Calculated properties

Compound & Space group & Method & Remark & Mixing enthalpy with respect to Fm$\bar{3}$m MgSe and Fm$\bar{3}$m SrSe [meV atom⁻¹] \\
\hline
Sr$_{3}$MgSe$_{4}$ & #221 & PET-OMAD-S (machine-learned potential) & doubtful: the cell and its end members may not have kept one structure & 92.86 \\